* NaTlCeF6 (space group P-31c): r2SCAN nearest neighbours (Ce–F) 2.17 Å, nearest neighbours (Na–F) 2.31 Å, nearest neighbours (Tl–F) 2.80 Å
* CoC4O4·6H2O (space group P21/c): r²SCAN+U+rVV10 electrons per atom (filled shells, O 2p) 4.9, band centre from the valence band top (filled shells, O 2p) -4.04 eV
* NiMn2O6 (space group P-31m): r²SCAN+U+rVV10 energy above hull 148 meV/atom, density 4.77 g/cm³
* HfPd6Bi (space group P4/mmm): r2SCAN elastic constant (C11) 227 GPa, elastic constant (C12) 133 GPa, elastic constant (C13) 125 GPa, elastic constant (C33) 217 GPa, elastic constant (C44) 61.0 GPa, elastic constant (C66) 79.9 GPa
* VW2Mo5 (space group I4/mmm): r2SCAN elastic constant (C11) 491 GPa, elastic constant (C12) 169 GPa, elastic constant (C13) 169 GPa, elastic constant (C33) 493 GPa, elastic constant (C44) 110 GPa, elastic constant (C66) 111 GPa
* C7H17NO2Si (space group P21): r²SCAN+SOC valence spin splitting 0.00 meV, conduction spin splitting 0.00 meV
* bismuth(III) chloride (BiCl3) (space group Pnma): r²SCAN+rVV10 mean Bader charge (Bi) 1.76 e, mean Bader charge (Cl) -0.59 e
* LaNiZnSn2 (space group P4/nmm): r2SCAN permittivity at 633 nm (ε1) 0.90, permittivity at 633 nm (ε2) 20
* MgNi4Al8 (space group I4/mmm): r2SCAN volume 14 Å³/atom
* Ge3O4 (space group Pbam): r²SCAN shifted to the HSE06 gap calculated onset above band gap 0.29 eV, onset of direct absorption at 10 per μm 3.43 eV, direct absorption at 589 nm 0.00 per μm, efficiency of an ideal solar cell 0.5 μm thick by direct absorption 11.2 %
* Mg2IrIn3 (space group P63/mmc): r2SCAN colour CIELAB (L*) 80, colour CIELAB (a*) -2, colour CIELAB (b*) -4, colour CIELAB (C*) 4
* CsMgSbS3 (space group P21/m): HSE06 calculated least direct gap 2.56 eV, calculated band gap with spin-orbit coupling 2.26 eV, calculated least direct gap with spin-orbit coupling 2.50 eV
* LaNi4Pd (space group Cmmm): r2SCAN interband ε2 (0.5 eV) 56, interband ε2 (0.75 eV) 43, interband ε2 (1 eV) 39, interband ε2 (1.25 eV) 34, interband ε2 (1.5 eV) 29, interband ε2 (2 eV) 22
* CaNb2O(P4O13)(P2O7) (space group C2/m): r²SCAN shifted to the HSE06 gap refractive index at 589 nm (at 7° from a) 1.67, refractive index at 589 nm (along b) 1.71, refractive index at 589 nm (nearly perpendicular to the ab plane) 1.74
* Mg3Rh2In2 (space group R-3m): r2SCAN reflectance (450 nm) 46 %, reflectance (550 nm) 49 %, reflectance (633 nm) 52 %, reflectance (650 nm) 52 %
* Tl3Ca2UTe6 (space group C2/m): r²SCAN+rVV10 elastic constant (C46) 10.9 GPa
* Cu2RuGa (space group P4/mmm): r2SCAN log moment slope with log volume 1.94, hydrostatic bulk modulus 181 GPa
* La2Ni4BiAs3 (space group P-4m2): r2SCAN absorption of a small sphere in water (400 to 700 nm) 16 μm²/μm³, absorption of a small sphere in water (700 to 1350 nm) 7.7 μm²/μm³
* SmPtGe2 (space group Immm): r2SCAN electrons per atom (filled shells, Sm 5d) 2.2, band centre from the Fermi level (filled shells, Sm 5d) -2.97 eV, electrons per atom (filled shells, Pt 5d) 8.9, band centre from the Fermi level (filled shells, Pt 5d) -4.28 eV, electrons per atom (filled shells, Ge 4s) 1.4, band centre from the Fermi level (filled shells, Ge 4s) -9.11 eV
* Cu6ZnSi (space group P-6m2): r2SCAN bulk modulus 159 GPa
* ZnInGaTeSe3 (space group P1): r²SCAN+rVV10 nearest neighbours (Ga–Se) 2.42 Å, nearest neighbours (Zn–Se) 2.46 Å, nearest neighbours (In–Se) 2.60 Å, nearest neighbours (Ga–Te) 2.61 Å
* Mg4Zn3 (space group I4/mmm): r2SCAN nearest neighbours (Zn–Zn) 2.63 Å, nearest neighbours (Mg–Zn) 2.83 Å
* Zr6Ga2B (space group P-62m): r2SCAN elastic constant (C11) 184 GPa, elastic constant (C12) 56.7 GPa, elastic constant (C13) 91.6 GPa, elastic constant (C33) 180 GPa, elastic constant (C44) 65.1 GPa
* CaAg3In3 (space group Pmmn): r2SCAN electrons per atom (filled shells, Ag 4d) 9.8, band centre from the Fermi level (filled shells, Ag 4d) -5.25 eV, electrons per atom (filled shells, In 5s) 1.3, band centre from the Fermi level (filled shells, In 5s) -5.53 eV, electrons per atom (filled shells, In 5p) 2.4, band centre from the Fermi level (filled shells, In 5p) -2.82 eV